DFT results

C-doped GaAlAs2 (P-4m2, 3.12% of Ga sites substituted, 3.4×10²⁰ cm⁻³), ordered alloy, periodically repeated neutral dopants, lattice constants fixed at the undoped r2SCAN values, no SOC | LAK on r2SCAN geometries (remark: not checked against measurements) | VBM shift upon doping, with host-core alignment -0.003 eV | remaining spectral weight at the top of the valence band 98 % | C contribution to the valence band maximum 0.2 % | difference in valence band edge energy between spin channels (minority minus majority) 0.004 eV
zinc-blende ZnS (space group F-43m), Sc on Zn's site, net spin 0 μB at charge +1 and 1 μB at charge 0 | r2SCAN (remark: such values missed their lab check) | luminescence band width at 0 K for capture of a hole by the defect with charge 0 0.23 eV
bare W(110), band of the C-H stretch of CH3 bonded to N (the lower in wavenumber of 2 such; 2 modes per cell) at the reacting site after the step SiMe3(NMe2) → SiMe3* + NMe2*, 1.1 nm² cell | r2SCAN+rVV10 (remark: the product may have lower forms) | average bond length for the stretching mode 1.103 Å | bond-projected interatomic force constant in Cartesian coordinates 26.1 eV/Å²
rutile SnO2 (space group P42/mnm), Nb on Sn's site next to Zn on Sn's site, charge +1, spin 1, about C1 symmetry, nucleus: O with 2 Sn at 2.20 to 2.21 Å and 1 Zn at 2.22 Å, 2.88 Å from the atom with the most spin | PBEsol on HSE06 geometries (remark: not a gapped ground state in this method) | isotropic hyperfine parameter a for ¹⁷O -10.3 MHz | ¹⁷O anisotropic hfi parameter (A∥ − a)/2 -37.0 MHz | ¹⁷O quadrupole coupling constant -4.36 MHz | N↑ − N↓ in the atom's Voronoi cell 0.562 electrons
In-Ga-Zn oxide (amorphous, 2:1:1 metal atomic ratio), In atom (bonded to 5 O; 3.21 Å from the defect) at an O vacancy holding one H (charge -1; as H on metal; the missing O was bonded to 1 In, 2 Ga and 1 Zn; nearest metals Ga at 1.6 Å, Ga at 1.6 Å, Zn at 2.1 Å, In at 2.1 Å and In at 3.7 Å) | LAK on r2SCAN geometries (remark: such values missed their lab check, which had only other elements; a learned potential made the glass; it may ionize in a larger cell; metals trap two of the electrons, and in HSE06 such forms are almost never as stable as charge +1) | ¹¹⁵In NQCC (C_Q) -131 MHz
cubic cobalt silicide (CoSi2) (space group #225), La substitutional on Co, Δμ_i ≤ 0 and vacancy E_f ≥ 0 as the only bounds on the rich limits, no limits from other compounds | RPBE on r2SCAN geometries (remark: not checked against measurements) | dissolution energy of La from bulk La (Co-rich) 4.65 eV | dissolution energy of La from bulk La (Si-rich) 3.41 eV
fluorinated α-Al2O3 (0001) surface with an F coverage of 15.3 nm⁻², reaction Al* + 3 F* + N2H4(g) → Al vacancy + AlF3(N2H4)(g) at a top Al atom (originally bonded to 3 O and 3 F), in-plane supercell area: 1.37 nm2 | HSE06-D3(BJ)//r2SCAN+rVV10 (remark: not checked against measurements) | net reaction energy per atom removed 2.80 eV
sinoite (Si2N2O), P-C pair (P(Si)–C(N)), charge -1, spin 1/2, about C1 symmetry, nucleus: N with 2 Si at 1.72 to 1.73 Å and 1 P at 1.74 Å, 1.74 Å from the atom with the most spin | HSE06 (remark: this charge is never the stable one) | isotropic hyperfine parameter A_iso of ¹⁴N 24.1 MHz | ¹⁴N anisotropic hyperfine constant b (A∥ = a + 2b) 1.57 MHz | ¹⁴N nuclear quadrupole coupling constant -2.98 MHz | EFG asymmetry parameter η 0.61 | N↑ − N↓ in the atom's Voronoi cell 0.041 electrons | l = 0 projected spin population in the atom's PAW sphere 0.007 electrons
isolated cobalt adatom on the (111) surface of aluminum subjected to 3% tensile biaxial strain | RPBE (remark: not checked against measurements; the adatom is metastable, as it's lower once it enters or rearranges the surface; it's partly embedded in the top layer) | lowest-barrier direction's hop activation energy 0.499 eV | adatom–substrate atom exchange barrier 0.000 eV
polar orthorhombic (Pca21) HfO2 with Y on 6.25% of the cation sites, Ce on 3.12% of the cation sites and compensating vacancies on 1.56% of the O sites, stress-free, one quasi-random Hf29Y2CeO63 cell, single domain, axis 1 the long one and 3 along the polarization as counted from fluorite | r2SCAN+rVV10 (remark: not checked against measurements) | C11 382 GPa | C22 392 GPa | C33 390 GPa | C23 130 GPa | C13 121 GPa | C12 151 GPa
adsorbed CNH2 on the Al/Cu-terminated (001) facet of the η2 phase of CuAl (lattice parameters a > c > b) | rev-vdW-DF2 | net charge of the adsorbed species by Bader analysis -1.68 e | ΔWF on adsorption, 1.23 nm² per adsorbate -0.35 eV | highest adsorbate normal-mode frequency (harmonic approximation) 3363 cm-1
Fe_n cluster (n = 3) on a clean wurtzite ZnO(10-10) slab | r2SCAN+rVV10 (remark: this method missed its lab check; reactions weren't searched for, so a lower one may exist) | energy of the configuration with broken surface bonds relative to the lowest-energy intact one -0.52 eV
a-InZnO (In:Zn = 2:1), In atom (bonded to 5 O at 2.09 to 2.18 Å), undefected host, quenched structure no. 5 | r2SCAN with semicore states (remark: such values missed their lab check, which had only other elements; a learned potential made the glass) | ¹¹⁵In NQCC (C_Q) 169 MHz
Ta on S's site in free-standing monolayer 2H-WS2 | HSE06 (remark: such sites, shapes and spins missed their lab check) | shortest Ta–W interatomic distance at charge -1 2.62 Å | Ta Bader charge, charge state -1 0.84 e
HfZrO4 (space group Pc), Sc on Hf's site next to Ta on Hf's site, an ordered alloy, in its lowest form at each charge | r2SCAN (remark: not checked against measurements) | minimum principal component of the elastic dipole tensor for q = 0 (positive = expansive) -5.6 eV | intermediate eigenvalue of the elastic dipole tensor in charge state 0 (positive for lattice expansion) -3.9 eV | largest eigenvalue of the defect force-dipole tensor at charge 0 (positive when the defect expands the lattice) -2.5 eV
a-InGaO (In:Ga = 1:2), O atom (bonded to 1 In and 2 Ga; 3.17 Å from the defect) at interstitial H (charge -1; as a hydroxyl; nearest metals Ga at 2.5 Å, Ga at 2.6 Å, In at 2.9 Å, In at 3.1 Å and Ga at 3.3 Å) | r2SCAN (remark: such values missed their lab check; a learned potential made the glass; it may ionize in a larger cell; metals trap two of the electrons, and in HSE06 such forms are almost never as stable as charge +1) | nuclear quadrupole coupling constant C_Q of ¹⁷O 5.70 MHz | EFG asymmetry parameter η 0.30
bare TiN(100), surface Ti atom (bonded to H and 5 N; 0.1 Å above the adsorbate-free surface's top heavy atom) beside the adsorbed product of the step MeOH → OMe* + H* (MeOH dissociates at a bond to H), coverage 0.86 per nm² | PBEsol ΔSCF on r2SCAN+rVV10 geometries (remark: its lab check passed, but had no case like this; the program warned about the relaxation's electronic state; the product may have lower forms) | ΔBE(Ti 2p3/2) vs. the substrate peak 0.15 eV
amorphous In-Ga-Zn oxide (In:Ga:Zn = 2:1:2), In atom (bonded to 5 O; 2.47 Å from the defect) at an O vacancy (charge +2; the missing O was bonded to 2 In, 1 Ga and 1 Zn; nearest metals Ga at 1.6 Å, Zn at 1.9 Å, In at 2.5 Å, In at 2.7 Å and In at 3.3 Å) | r2SCAN (remark: not checked against measurements; a learned potential made the glass; includes a lasting rearrangement of the glass; without the cell's charged background, about 0.2 eV higher per unit of positive charge; with the core hole its sign may differ) | initial-state ΔBE(In 1s) vs. the In mean in the defect-free film 0.48 eV | In 1s binding energy shift without final-state effects, relative to the same atom in the absence of the defect 0.24 eV
hexagonal Ru (space group #194), randomly distributed Zr_Ru substitutional defects, concentration of 12.0 per 100 host sites | PBEsol | typical Zr–Zr NN distance 2.88 Å | typical nearest-neighbor distance from Zr to Ru 2.64 Å | typical Ru–Ru NN distance 2.60 Å
amorphous In2O3, In atom (with a share of the trapped electrons; neighbours O at 2.10, 2.20, 2.27 and 2.29 Å; nearest metal In at 2.83 Å; 3.26 Å from the defect) at interstitial H (charge -1; as a hydroxyl; nearest metals In at 2.6 Å, In at 2.7 Å, In at 2.9 Å, In at 3.2 Å and In at 3.2 Å) | r2SCAN (remark: not checked against measurements; a learned potential made the glass; metals trap two of the electrons, and in HSE06 such forms are almost never as stable as charge +1; includes a lasting rearrangement of the glass; without the cell's charged background, about 0.2 eV higher per unit of positive charge; with the core hole its sign may differ) | initial-state ΔBE(In 1s) vs. the In mean in the defect-free film 0.35 eV | In 1s binding energy shift without final-state effects, relative to the same atom in the absence of the defect 0.26 eV
WSi2 (space group I4/mmm), Si on W's site paired with one W vacancy | r2SCAN (remark: this method missed its lab check on diffusion in compounds; a lower path may exist) | migration barrier in the basal plane 4.81 eV | activation energy for basal migration, measured from the lowest-lying metastable configuration on the path 4.68 eV | migration barrier along c 6.93 eV
aqueous cleavage of the Si-O bond of Si(OH)2-O in the ring Si(OH)2O(SiH2O)2 (a cluster model of strained SiO2) by two HF, with 3 extra water molecules treated explicitly, 1 mol L⁻¹ preassembled etchant, via an associative pathway | r2SCAN-D4/SMD//B3LYP-D4 (remark: this method missed its lab check) | maximum Gibbs energy rise from the reactants or any minimum to a later transition state at 25 °C 48.7 kJ/mol | lg(k/s⁻¹) per bond from Eyring theory at 25 °C and c(preassociated etchant) = 1 mol/L 4.3
Cl_O defect in amorphous InGaZnO4 with a low mass density of 5.24 g cm⁻³ | HSE06 (relaxed in HSE06) (remark: a learned potential made the glass; not checked against measurements) | SD over sites of the energy of incorporation from ½Cl2 into an existing oxygen vacancy (charge +2 before, +1 after, Fermi level at the conduction band edge) 0.44 eV
orthorhombic zirconium silicide (ZrSi2) (space group #63), Zn substitutional on Si, lowest of the nonequivalent sites, elemental-reference or zero-vacancy-energy bounds for the rich limits, equilibrium with other compounds disregarded | RPBE on r2SCAN geometries (remark: not checked against measurements) | dissolution energy of Zn from bulk Zn (Zr-rich) -0.66 eV | dissolution energy of Zn from bulk Zn (Si-rich) 0.17 eV
C-type Y2O3, Cu substitutional on Y, 6-fold O-coordinated Y site, mean distance 2.28 Å, total magnetic moment 1 μB for q = +1 and 2 μB for q = 0, metastable configuration for q = 0 | r2SCAN (remark: this method missed its lab check) | (0/1+) defect level above the top of the valence band 0.32 eV | (0/1+) defect level below the bottom of the conduction band 4.35 eV
a-InGaO (In:Ga = 1:5), Ga atom (bonded to 5 O; 3.17 Å from the defect) at an O vacancy holding two H (charge 0; as two H on metals; the missing O was bonded to 1 In and 2 Ga; nearest metals Ga at 1.6 Å, Ga at 2.1 Å, In at 2.4 Å, Ga at 3.2 Å and Ga at 3.6 Å) | r2SCAN (remark: not checked against measurements; a learned potential made the glass; with the core hole its sign may differ) | initial-state ΔBE(Ga 1s) vs. the Ga mean in the defect-free film 0.03 eV | Ga 1s binding energy shift without final-state effects, relative to the same atom in the absence of the defect 0.01 eV
GaF3(01-12), fivefold site, ligand transfer F* + Ga(CH3)3 → CH3* + GaF(CH3)2, which hands CH3 to a top Ga atom (originally bonded to 5 F), in-plane supercell area: 2.01 nm2 | RPBE//r2SCAN+rVV10 (remark: not checked against measurements) | energy of the separated products relative to the separated reactants 0.24 eV | ΔE from separated reactants to adsorbed products, prior to desorption -0.80 eV | ΔE_des of the gaseous product 1.03 eV
[Ce(H2O)8]³⁺(aq) + SO3²⁻(aq) ⇌ [Ce(SO3)(H2O)7]⁺(aq) + H2O, ligand, in any protonation state: sulfite | PBE0-D3(BJ)/SMD//B3LYP-D4 with no outer waters (remark: the same calculation in ωB97M-V/SMD missed its lab check; the method's mean absolute error on like measurements is 10.0 log units) | log10 K_assoc at T = 25 °C 16.7
tetragonal titanium aluminum nitride (TiAlN2) (space group #141), Br(i) diffusion, stable site: Br in place of N, N pushed out, fastest path inside the (001) plane, 1 bar partial pressure of both HBr and H2, dilute, no compound forming | PBEsol + harmonic transition-state theory on rescaled r2SCAN geometries and vibrations (remark: not checked against measurements; the small cell strains the interstitial, raising its energy; the small cell strains the saddle, raising its energy; one saddle of the network is mostly a move of host atoms, with an assumed prefactor; a lower path may have been missed) | log₁₀ of the permeability Φ (atoms m⁻¹ s⁻¹) at 100 °C -172.4 | log₁₀ of the permeability Φ (atoms m⁻¹ s⁻¹) at 400 °C -88.4 | log₁₀ of the permeability Φ (atoms m⁻¹ s⁻¹) at 800 °C -49.4
TaC (space group Fm-3m), Ar migration by the interstitial mechanism, at rest Ar takes a site of C and pushes that atom out, under 1 bar of Ar, as if the solution stayed dilute and no compound formed | r2SCAN+rVV10 + harmonic transition-state theory on rescaled r2SCAN geometries and vibrations (remark: not checked against measurements; the small cell strains the interstitial, raising its energy; the small cell strains the saddle, raising its energy; a lower path may have been missed) | log₁₀ of the permeability Φ (atoms m⁻¹ s⁻¹) at 100 °C -223.0 | log₁₀ of the permeability Φ (atoms m⁻¹ s⁻¹) at 400 °C -116.9 | log₁₀ of the permeability Φ (atoms m⁻¹ s⁻¹) at 800 °C -67.6
La substitutional at the Mo site of freestanding single-layer 2H-MoSe2 | HSE06 (remark: such values missed their lab check) | (2−/1−) defect level above the top of the valence band 1.74 eV | (2−/1−) defect level below the bottom of the conduction band 0.23 eV | vacuum-referenced (-1/-2) charge transition level -3.98 eV
β-Ga2O3, Si-Be pair (Si(Ga)–Be(Ga)), charge +1, spin 1/2, on the Ga site with 4 O at a mean 1.84 Å and the Ga site with 4 O at a mean 1.84 Å, about Cs symmetry, nucleus: Ga with 6 O at 1.90 to 2.06 Å, 2.06 Å from the atom with the most spin, mean of 2 alike | PBEsol on HSE06 geometries | ⁶⁹Ga quadrupole coupling constant -16.2 MHz | N↑ − N↓ in the atom's Voronoi cell -0.005 electrons